DFT results

DFT-PBEsol run on Ru self-diffusion along the (20-21)[1-210] symmetric tilt grain boundary in hcp Ru (remark: the same calculation in r2SCAN missed its lab check) finished: energy barrier for ruthenium-vacancy migration parallel to [12̄10] = 1.16 eV, energy barrier for ruthenium-vacancy migration parallel to [101̄4̄] = 2.52 eV, self-interstitial migration barrier along [12̄10] (Ru) = 0.16 eV
rev-vdW-DF2 run on Ru self-diffusion along the coincidence interface of Ru(0001) with two sheets of graphene, matched at 13:16 surface cells, rotated by 13.9°, graphene strained by -1% and -1% (remark: the same calculation in r2SCAN missed its lab check; an idealized interface; not relaxed in its magnetic state) finished: energy barrier for ruthenium-vacancy migration parallel to [21̄1̄0] = 1.91 eV, energy barrier for ruthenium-vacancy migration parallel to [011̄0] = 1.91 eV
DFT-PBEsol run on Ru self-diffusion along the coincidence interface of Ru(0001) with N-terminated WC-type TaN(0001), matched at 16:13 surface cells, rotated by 13.9°, TaN strained by 2.2% and 2.2% (remark: the same calculation in r2SCAN missed its lab check; an idealized interface) finished: energy barrier for ruthenium-vacancy migration parallel to [21̄1̄0] = 2.05 eV, energy barrier for ruthenium-vacancy migration parallel to [011̄0] = 2.05 eV, self-interstitial migration barrier along [21̄1̄0] (Ru) = 1.31 eV, self-interstitial migration barrier along [011̄0] (Ru) = 1.31 eV